{"formula": "AgZn3InS5", "sg": "P1", "xc": "DFT-r2SCAN", "remark": "signs depend on the cell's orientation", "e21 component of the piezoelectric stress tensor [C m⁻²]": -0.01, "e22 component of the piezoelectric stress tensor [C m⁻²]": -0.01, "e23 component of the piezoelectric stress tensor [C m⁻²]": -0.01, "e24 component of the piezoelectric stress tensor [C m⁻²]": -0.01, "e25 component of the piezoelectric stress tensor [C m⁻²]": -0.01, "e26 component of the piezoelectric stress tensor [C m⁻²]": -0.14}
{"formula": "InAgGeS4", "sg": "No. 82", "xc": "r2SCAN+rVV10 and r2SCAN", "remark": "signs depend on the cell's orientation", "e14 component of the piezoelectric stress tensor [C m⁻²]": -0.22, "e15 component of the piezoelectric stress tensor [C m⁻²]": -0.07, "e31 component of the piezoelectric stress tensor [C m⁻²]": 0.11, "e36 component of the piezoelectric stress tensor [C m⁻²]": -0.33}
{"formula": "AgAlGeSe4", "sg": "I-4", "xc": "r2SCAN+rVV10 and r2SCAN", "remark": "signs depend on the cell's orientation", "e14 component of the piezoelectric stress tensor [C m⁻²]": -0.15, "e15 component of the piezoelectric stress tensor [C m⁻²]": -0.08, "e31 component of the piezoelectric stress tensor [C m⁻²]": 0.06, "e36 component of the piezoelectric stress tensor [C m⁻²]": -0.14}
{"formula": "InRuNbMg", "sg": "No. 216", "xc": "DFT-r2SCAN", "remark": "signs depend on the cell's orientation", "e14 component of the piezoelectric stress tensor [C m⁻²]": -3.23}
{"formula": "InZnAsSe", "sg": "No. 160", "xc": "r2SCAN+rVV10 and r2SCAN", "remark": "signs depend on the cell's orientation", "e15 component of the piezoelectric stress tensor [C m⁻²]": 0.02, "e22 component of the piezoelectric stress tensor [C m⁻²]": 0.05, "e31 component of the piezoelectric stress tensor [C m⁻²]": 0.07, "e33 component of the piezoelectric stress tensor [C m⁻²]": 0.00}
{"formula": "Zn2NF", "sg": "I-42d", "xc": "DFT-r2SCAN", "remark": "signs depend on the cell's orientation", "e14 component of the piezoelectric stress tensor [C m⁻²]": 0.08, "e36 component of the piezoelectric stress tensor [C m⁻²]": 0.14}
{"formula": "Al7Te10", "sg": "No. 155", "xc": "r2SCAN+rVV10 and r2SCAN", "remark": "signs depend on the cell's orientation", "e11 component of the piezoelectric stress tensor [C m⁻²]": 0.05, "e14 component of the piezoelectric stress tensor [C m⁻²]": -0.03}
{"formula": "CaNi(AsO4)(OH)", "sg": "P212121", "xc": "r2SCAN+U and HSE06", "remark": "signs depend on the cell's orientation", "e14 component of the piezoelectric stress tensor [C m⁻²]": -0.05, "e25 component of the piezoelectric stress tensor [C m⁻²]": 0.04, "e36 component of the piezoelectric stress tensor [C m⁻²]": -0.06}